First-principles data

1. AuPTe [Cm], uniaxially strained by +2.4% along [010], zero transverse strain: DFT-HSE06 calculated band gap Eg 0.00 eV
2. In₂CuS₄ [P6₃mc]: rev-vdW-DF2 calculated band gap Eg 0.00 eV
3. WSrBa₂Se₆ [C2/m]: evGW@r²SCAN calculated band gap Eg 0.68 eV
4. Ca3HfMn2O9 [P-3m1]: PBEsol+DMFT calculated band gap Eg 2.37 eV
5. Sn3MgO4 [Amm2]: evGW@r²SCAN calculated band gap Eg 1.93 eV
6. TiZrHf₂O₈ [C2/m], (001) biaxial strain, ε = +1.5%: evGW0@r²SCAN calculated band gap Eg 4.71 eV
7. Mo3S5Se [R3], on the lattice of Sn3S5Se: DFT-HSE06 calculated band gap Eg 1.17 eV
8. HgSn₂Cd₂Te₅ [P1̄]: DFT-HSE06 calculated band gap Eg 0.00 eV
9. Co₄FeMn₅ [P4/mmm]: WC calculated band gap Eg 0.00 eV
10. BiHgBaNa [F4̄3m]: vdW-DF-C09 calculated band gap Eg 0.64 eV
11. Ag₃AsS₄ [Pmn2₁], at 0.5 gigapascals: DFT-PBEsol calculated band gap Eg 0.29 eV
12. SnInO₃ [P3̄1m], (0001) biaxial strain, ε = -2.4%: HSE12 calculated band gap Eg 2.80 eV
13. CoNi₇ [R3̄m]: DFT-HSE06 calculated band gap Eg 0.00 eV
14. PtZn₂O₄ [Imma], ordered Imma structure with 62% unlike-atom pairs: DFT-PBEsol calculated band gap Eg 0.00 eV
15. NbOBrI₂ [C2/m], +1% (010) biaxial strain, out-of-plane dimension fixed: r²SCAN+D3(BJ) calculated band gap Eg 0.86 eV
16. SeO₂ [P2₁2₁2₁], at 1 gigapascals: HSE06+D3 calculated band gap Eg 4.86 eV
17. MoHgO₄ [C2/c], lattice fixed to that of MnMoO₄: DFT-HSE06 calculated band gap Eg 2.74 eV
18. Co₃WTi [Cc]: DFT-PBEsol calculated band gap Eg 0.00 eV
19. Zn₃Hg₃Se₅Te [P3m1]: DFT-HSE06 calculated band gap Eg 0.56 eV
20. Mo2VTe4 [P-1], on the lattice of Ti2VTe4: DFT-r2SCAN calculated band gap Eg 0.00 eV
21. LiAgCuTaTe4 [P222]: DFT-r2SCAN calculated band gap Eg 1.20 eV
22. CsBH₂F₂ [P4̄m2], ordered Pmm2 structure with 67% unlike-atom pairs: DD-r²SCANH calculated band gap Eg 9.24 eV
23. titanite-type CaGe₂O₅ [C2/c], sheared by +1.8% between the [100] and [010] axes: PBEsol0 calculated band gap Eg 5.29 eV
24. Ga2Al4Sb3As3 [Cm]: PBE0 calculated band gap Eg 1.45 eV